First-principles data

crystal	case	functional	remark	Bader charge of N (ground state) [e]	Bader charge of N (with the core hole, counting its charge) [e]
clean β-Si3N4(0001) slab	surface N atom (bonded to H and 2 Si; 0.3 Å below the adsorbate-free surface's top heavy atom) beside reacted Ta(NMe2)5 (split into C8H23N4Ta (on N and Si), H (on N) and C2H6N (on Si)), 0.67 nm⁻² coverage	r2SCAN on r2SCAN+rVV10 geometries	the surface is metastable, as it has a lower form; other products may be lower	-1.96	-1.57